crystal; symmetry; case; method; remark; distance between the Al-Al neighbours that the load stretches most (at 35% tensile strain) [Å]
aluminum (Al); Fm-3m; uniaxial tension along [100] superimposed on a constant hydrostatic tensile stress of 2 GPa, other stress components relaxed, stress and strain relative to the hydrostatic state; DFT (r2SCAN); past the first instability in r2SCAN; 3.327